{"compound": "orthorhombic InS", "method": "r2SCAN+rVV10", "bulk modulus B [GPa]": 35}
{"compound": "ordered Hf0.25Ti0.75N", "space_group": "Cmmm", "system": "V_N× defect", "method": "r2SCAN", "net magnetic moment of the vacancy supercell relative to the pristine supercell [μB]": 0.00}
{"compound": "Bi24PdTe23Se24", "space_group": "P1", "method": "r2SCAN+rVV10", "E_form [eV atom⁻¹]": -0.27}
{"compound": "FeSi-type PtAl", "system": "B_i defect", "method": "r2SCAN", "binding energy (BE) of one additional B atom [eV]": -2.37, "change in cell volume induced by one extra boron atom [Å^3]": 9.9, "change in total cell magnetisation on addition of one boron atom [μB]": 0.00}
{"compound": "Li4Mg", "space_group": "R-3m", "method": "r2SCAN", "average volume per atom [Å3/atom]": 21.1}
{"compound": "CaSc2Rh3(001)", "space_group": "P4/mmm", "method": "r2SCAN", "γ_surf [J m⁻²]": 1.19}
{"compound": "HgFe2O4(111)", "space_group": "Fd-3m", "method": "r2SCAN+U+rVV10", "γ_surf [J m⁻²]": 1.56}
{"compound": "Fe14CoGa", "space_group": "Cmmm", "method": "r2SCAN", "largest site-resolved magnetic moment [μB]": 2.83, "saturation magnetization [T]": 2.38, "absolute DOS spin polarization at EF [%]": 35, "magnetic energy difference ΔE = E_other − EFM (lowest-energy other order) [meV per magnetic atom]": 99}
{"compound": "Hg2InBr(131)", "space_group": "Cmcm", "method": "r2SCAN+rVV10", "γ_surf [J m⁻²]": 0.27}
{"compound": "Heusler Co2NbAl", "space_group": "Fm-3m", "method": "r2SCAN", "E_form [eV atom⁻¹]": -0.46}
{"compound": "Y6Sb5Se", "space_group": "C2/m", "method": "r2SCAN", "G-modulus [GPa]": 42, "Young's modulus [GPa]": 105}
{"compound": "Gd2BiI2", "space_group": "P-3m1", "method": "r2SCAN+rVV10", "total magnetic moment per atom [μ_B/atom]": 0.00}